| formula | space group | case | theory | mean separation of the defect's phosphorus atom from 3 neighbouring gallium atoms [angstrom] |
|---|---|---|---|---|
| wurtzite GaN | P63mc | Fe on Ga's site next to P on N's site, charge 0, C3v symmetry | RPBE at r2SCAN's lattice | 2.217 |